Simulation summary

Q: What does r²SCAN give for the (100) surface of Ni3Sn2Sb [Cmcm] (5.9 Å film)?
A: The mean distance to the nearest neighbour is 2.521 Å, the distance between the film's outermost nuclei is 3.890 Å and the shortest distance between two atoms is 2.495 Å.